Simulation summary

aqueous reaction of HF with TiF3-NHTi(OH)3 (a model cluster for the oxidised surface of titanium nitride) that breaks the Ti–N bond, 3 additional explicit waters, etchant concentration 1 mol/L, via initial coordination of the entering group to the metal by r²SCAN-D4/SMD//B3LYP-D4 (remark: this method missed its lab check; the change with temperature is unreliable; the metal has fewer neighbors than in many solids, so may react far more easily than its film; the metal may hold too few waters; ωB97M-V's barriers on metals are below measured ones; forms with a further bridge, which can be much lower, were left out) → decadic logarithm of the Eyring–Polanyi rate per bond in s⁻¹ at 80 °C with etchant at 1 mol dm⁻³ 7.9
a-InGaZnO (In:Ga:Zn = 1:2:1), H atom (neighbours Zn at 1.69 Å (which has 4 O), Ga at 1.88 Å (4 O); nearest O at 2.47 and 2.49 Å) at interstitial H (charge -1; as H on metal; nearest metals Zn at 1.7 Å, Ga at 1.9 Å, Zn at 2.4 Å, Ga at 2.5 Å and In at 3.4 Å) by LAK on r²SCAN geometries (remark: such values missed their lab check, which had only other elements; a learned potential made the glass; usually not the lowest form at this charge) → NQCC C_Q for ²H -0.039 MHz, asymmetry ηQ of the quadrupole coupling tensor 0.89
SiH3* on Co–Si-terminated CoSi(100) with 1.9 preadsorbed Cp groups per nm², cell cross-section 1.56 nm^2 by rev-vdW-DF2 → q_ads (Bader) 0.03 e, work function change upon adsorption, ΔΦ 0.03 eV, highest unscaled harmonic adsorbate frequency ω_max 2059 cm-1
monoclinic zirconia in P21/c, #14, beryllium replacing zirconium, charge -1, spin 1/2, about C1 symmetry, nucleus: Zr with 7 O at 2.05 to 2.21 Å, 2.2 Å from the atom with the most spin by DD-PBE0 on HSE06 geometries (remark: this charge is never the stable one; the isotropic part lacks core polarization) → b(⁹¹Zr) (axial hf coupling, A∥ = a + 2b) -0.83 MHz
bare Co(0001) surface, C atom (bonded to 2 O and C, and to Co of the surface) of intact adsorbed CF3COOH, coverage 1.19 × 10¹⁴ cm⁻² by PBEsol ΔSCF on r²SCAN+rVV10 geometries (remark: its lab check passed, but had no case like this) → C 1s core-level binding energy relative to EF (calibrated against one experimental peak) 286.59 eV
CoCp(CO)2 adsorbed on a free monolayer of MoS2, with one top S in 16 missing, coverage 0.72 per nm², reacted: split into CoC6H5O (unbound) and CO (on Mo), 1 Co-C bond opened and 1 Co-O bond formed by HSE06-D3//r²SCAN+rVV10 (remark: not checked against measurements; other products may be lower) → reactive adsorption energy from the gas (negative if exothermic) -1.49 eV
elementary step cyclo[C(CHCH2)CH(O)CHCHCH]* → cyclo[C(CHCH)CH(O)CHCHCH]* + H* on the Rh(100) surface by rev-vdW-DF2 → d(C–H) at the transition state for the bond being cleaved 1.62 Å, abs(ν_imag) at the TS, rigid slab 785 cm-1, net atomic Bader charges summed over the adsorbate in the transition state -0.76 e, change in forward activation energy on including zero-point energy -0.14 eV
clean (0001) surface of β-Si3N4, C atom (bonded to 2 F and 2 C; C-F 1.33 Å, C-C 1.57 to 1.58 Å; one of 3 alike) of intact adsorbed octafluorocyclobutane, coverage 0.67 × 10¹⁴ cm⁻² by r²SCAN ΔSCF on r²SCAN+rVV10 geometries (remark: its lab check passed, but had no case like this; the surface is metastable, as it has a lower form; at best metastable, as a reacted form is lower; less sure, as electrons probably drifted into a level that the hole pulls down) → C 1s binding energy (referenced to the vacuum level of the adsorbate-free surface, calibrated to one measured line) 296.88 eV
cubic copper in Fm-3m, #225, foreign Zn atom on the (100) crystal face, unreconstructed vicinal (9 -1 1) surface, steps along [011], terrace width 11.4 Å, one Zn per 7.6 Å of step length, Zn substituting for a surface-layer Cu atom in the middle of the terrace by PBEsol → perpendicular distance d⊥ above the bulk-terminated terrace 0.06 Å, minimum Zn-Cu distance 2.52 Å
Co substituting for Si at the coincidence interface of C54 TiSi2(001) with Si-terminated 3C-SiC(111), a single solute atom per 0.59 nm², 3:7 in-plane cell ratio, misoriented by 10.7°, SiC strained 1.6%/1%, shortest axis taken as a and longest as c by PBEsol (remark: the same calculation in r2SCAN missed its lab check; an idealized interface, with no sites tried inside the SiC) → Rice-Wang embrittlement energy per solute atom, signed negative for embrittlers and positive for cohesion enhancers, solute ending up on the TiSi2 fracture surface 0.26 eV
cubic aluminum in Fm-3m, #225, kink in a close-packed, triangular-microfaceted step of type B bounding the (111) terrace, kinked (13 15 7) surface without reconstruction, kink separation 9.9 Å, terraces of width 8.2 Å, 6-coordinate aluminum atom counting bonds up to 3.41 Å by PBEsol → outward displacement from the bulk position normal to the vicinal surface -0.08 Å, average bond length change relative to bulk -2.4 %
yttrium aluminum garnet (YAG), iridium replacing yttrium, μi = μi(pure element) for every species by rev-vdW-DF2 with HSE06 band edges (remark: not checked against measurements) → E_form (EF at midgap) 11.07 eV, ground-state defect charge for EF − EV = Eg/2 0.00 e
perovskite SrTiO3 with 2 Bi for Sr and 2 Sc for Ti in 8 formula units, one quasi-random cell, stress-free, space group Cc by r²SCAN+rVV10 (remark: not checked against measurements) → calculated electronic band gap 2.78 eV
single Ni adatom on the Nb(100) surface by RPBE (remark: the same calculation in r2SCAN+rVV10 missed its lab check on barriers) → surface migration energy by the hopping mechanism, easiest direction 1.039 eV, activation barrier for atomic exchange between the adatom and the surface layer 1.207 eV
Σ7 (0001) twist grain boundary in hcp Hf by PBEsol+SOC + Landauer transport (remark: the same calculation in r2SCAN missed its lab check; may include another fault beside the boundary) → AR 2.63 fΩ m², average electron reflection coefficient 60.2 %, G/A (Landauer) 0.2291 ×10¹⁵ S/m²
a-InGaZnO (In:Ga:Zn = 1:3:2), O atom (bonded to 1 Ga and 2 Zn; to 1 In, 1 Ga and 2 Zn without the defect; 2.88 Å from the defect) at an O vacancy (charge 0; the missing O was bonded to 1 In, 1 Ga and 2 Zn; nearest metals In at 1.5 Å, Zn at 1.8 Å, Ga at 2.0 Å, Zn at 2.5 Å and Ga at 3.6 Å) by HSE06 on r²SCAN geometries (remark: such values missed their lab check; a learned potential made the glass; the sign means little, as η is near 1) → ¹⁷O quadrupole coupling C_Q (eQV_zz/h) -3.01 MHz
outward diffusion of P at the Si-terminated hexagonal MoSi2(10-11) surface, 1.4 P atoms/nm², from its most stable site up to 2.15 Å deep to that on the surface by RPBE + harmonic transition-state theory on rescaled rev-vdW-DF2 geometries and vibrations (remark: not checked against measurements; a host atom moved far off its site; metastable, as a structure with a displaced host atom lies over 1 eV lower; the saddle leads to a state with a displaced host atom) → log₁₀ rate constant (s⁻¹) at 200 °C 5.6, log₁₀ rate constant (s⁻¹) at 300 °C 6.9, log₁₀ rate constant (s⁻¹) at 400 °C 7.8
tetragonal zirconium silicate in I41/amd, #141, oxygen vacancy neighboring lanthanum replacing zirconium, charge 0, spin 1/2, about Cs symmetry, nucleus: Zr with 7 O at 2.06 to 2.26 Å, 3.17 Å from the atom with the most spin by r²SCAN on HSE06 geometries (remark: this charge is never the stable one; the isotropic part is numerically unsure by about 3 MHz; the isotropic part lacks core polarization; in a test radical the isotropic part was over 25% off the all-electron value) → isotropic ⁹¹Zr HFCC 5.47 MHz
alpha-gallium nitride, fluorine interstitial neighboring phosphorus replacing nitrogen, charge +1, Cs symmetry, local vibrational mode: the 3rd highest of 4, an asymmetric Ga-P-Ga stretch, in a phonon gap by r²SCAN → fraction of the mode's kinetic energy localized on the defect's P atom 0.73, kinetic energy fraction of the mode localized on a Ga neighbor at 2.22 Å from the defect P 0.12, kinetic energy fraction of the mode localized on a Ga neighbor at 2.21 Å from the defect P 0.11, polar angle θ of the displacement relative to c (defect P) 89 deg
zinc-blende gallium arsenide in F-43m, #216, molybdenum replacing gallium, lowest-energy configuration for each charge state by DD-r²SCAN → charge-state -1 relaxation volume, Fermi level pinned to the valence band edge 2.6 Å3, defect relaxation volume in charge state -1 at EF = E_CBM -15.6 Å3, biaxial strain coefficient of the formation energy ((001) plane, tensile strain positive) in charge state -1, Fermi energy at the valence-band maximum -14 meV/%, strain derivative of the defect formation energy under uniaxial tension along [110], charge state -1, Fermi level at the VBM -7 meV/%
bilayer of a-ZrO2 on top of a-Al2O3, O atom (bonded to 4 Zr at 2.06 to 2.38 Å; 3.3 Å from the defect's centre; 2.6 Å into the amorphous ZrO2 from the interface) at interstitial H (charge +1; 2.4 Å into the amorphous ZrO2 from the interface) in a stack by r²SCAN ΔSCF on HSE06 geometries (remark: atoms' shifts narrowly missed their lab check; one small model of the interface) → O 1s chemical shift relative to the same atom in the absence of the defect 0.35 eV
CuCl (110) surface, ligand transfer Cl* + Zn(CH3)2 → CH3* + ZnCl(CH3), which hands CH3 to a top Cu atom (originally bonded to 3 Cl), 1.60 nm^2 surface supercell by RPBE//r²SCAN+rVV10 (remark: r2SCAN+rVV10 missed its lab check on barriers; a lower path may exist; the product has a lower form; the whole slab distorted, so it may not be the real surface) → overall activation barrier including product desorption (maximum energy increase from any state to a subsequent one) 0.87 eV
additional platinum atom in the amorphous W4N matrix, initially placed in the largest voids and relaxed, averaged over sites by RPBE on r²SCAN geometries (remark: the same calculation in r2SCAN missed its lab check; a learned potential made the glass; some hops end in hardly any well; other atoms move most in some hops; the glass settled further at some sites; single hops understate the barrier to diffusion) → lowest barrier for a single hop 2.05 eV, solution energy at the transition state of the lowest-barrier hop (bulk Pt reference) 1.41 eV
W/o-ZrO2/W stack in short circuit ((001)-oriented Pca2_1 film, (110)-oriented metal), 8 cation planes thick, bcc W strained to fit the film, abrupt single-domain model, polarization counted from cubic fluorite, with 1/2 O removed for each outermost cation at its top interface, polarized toward the top interface by RPBE on r²SCAN+rVV10 geometries (remark: not checked against measurements; includes any change in the interface's reconstruction) → formation energy of the O-deficient interface from the stoichiometric one, referenced to O2 at 0 K without correction 3.88 eV per O removed
reaction Rh(cyclo[CCHCHCHCH])* → Rh* + cyclo[CCHCHCHCH]* on Si-terminated MnP-type RhSi(011) (axes b < a < c) precovered with 15.2 Si per nm², cell cross-section 1.58 nm^2 by harmonic transition-state theory on r²SCAN+rVV10//rev-vdW-DF2 (remark: the same calculation in rev-vdW-DF2 missed its lab check on clean surfaces' barriers; the surface itself rearranges; an adsorbed state may be short-lived; the saddle has no imaginary mode on a rigid slab) → log10 of the rate constant of the forward reaction in s⁻¹ at 200 °C -3.6, log10 of the rate constant of the forward reaction in s⁻¹ at 300 °C -0.7, log10 of the rate constant of the forward reaction in s⁻¹ at 400 °C 1.4
bare Pt(111) surface, reaction NH2* → NH* + H* (ligand's decomposition on a metal; following NH3 → NH2* + H), periodic surface cell, 1.07 nm² by RPBE//r²SCAN+rVV10 (remark: not checked against measurements; its electronic state is in doubt) → reaction energy 0.35 eV, ΔE_rxn, product at the best site found 0.10 eV
cubic boron arsenide in F-43m, #216, boron vacancy neighboring silicon replacing arsenic, lowest-energy configuration for each charge state by r²SCAN (remark: not checked against measurements) → charge-state -2 relaxation volume, Fermi level pinned to the valence band edge -4.3 Å3, defect relaxation volume in charge state -2 at EF = E_CBM -2.0 Å3, biaxial strain coefficient of the formation energy ((001) plane, tensile strain positive) in charge state -2, Fermi energy at the valence-band maximum 58 meV/%, strain derivative of the defect formation energy for uniaxial stress along [110] (tensile strain positive), charge state -2, EF at the VBM, minimum over defect orientations -35 meV/%, max. dE_f/dε over orientations (uniaxial stress ∥ [110], tensile ε > 0, q = -2, EF = E_VBM) 92 meV/%
product-side complex of the vapor-phase ligand exchange NbBr5 + Al(N(CH3)2)3 → Nb(N(CH3)2)Br4 + Al(N(CH3)2)2Br, singlet state by PBE0-D3(BJ)//ωB97X-D3(BJ) (remark: not checked against measurements) → enthalpy minus the summed enthalpies of the isolated reactants, all at 298 K -150.7 kJ mol⁻¹
Mo(CH2CHCHCH2)3* dissociation into Mo(CH2CHCHCH2)2* and CH2CHCHCH2* on H-precovered Mo(110) (11.4 H/nm²), cell cross-section 1.75 nm^2 by harmonic transition-state theory on RPBE//rev-vdW-DF2 (remark: the barrier may be far too high, as the path may not begin at the reactant's lowest pose; may be too fast, as any rise to the separated fragments isn't counted; the reactant is unbound in this method, so this means little) → log10 of the rate constant of the forward reaction in s⁻¹ at 200 °C -1.9, log10 of the rate constant of the forward reaction in s⁻¹ at 300 °C 0.9, log10 of the rate constant of the forward reaction in s⁻¹ at 400 °C 2.9
gaseous GaCl2, name: gallium dichloride by binary-encounter-Bethe (BEB) theory on G0W0 levels//ωB97X-D3(BJ) (remark: not checked against measurements) → peak position of the electron-impact ionization cross section 69 eV
a-InGaZnO (In:Ga:Zn = 10:1:1), In atom (neighbours O at 2.06, 2.07, 2.20 and 2.24 Å; nearest metal In at 2.98 Å; 1.99 Å from the defect) at an O vacancy holding one H (charge 0; as H on metal; the missing O was bonded to 4 In; nearest metals In at 1.9 Å, In at 2.0 Å, In at 2.5 Å, In at 2.9 Å and In at 4.1 Å) by LAK on r²SCAN geometries (remark: not checked against measurements; a learned potential made the glass; it may ionize in a larger cell; the isotropic part lacks core polarization; this form is never the stable one in HSE06) → isotropic hyperfine constant A_iso of ¹¹⁵In 1695 MHz, ¹¹⁵In A-tensor principal value (smallest by absolute value) 1633 MHz, second-strongest principal hyperfine coupling to the indium-115 nucleus 1644 MHz, principal hyperfine parameter Aii of ¹¹⁵In (largest in magnitude) 1807 MHz
C-type yttrium oxide, nitrogen replacing oxygen neighboring fluorine replacing oxygen, charge -1, spin 1/2, about C1 symmetry, nucleus: O with 4 Y at 2.21 to 2.30 Å, 4.56 Å from the atom with the most spin by DD-PBE0 on HSE06 geometries (remark: this charge is never the stable one; the sign means little, as η is near 1) → eQV_zz/h at the ¹⁷O nucleus 1.11 MHz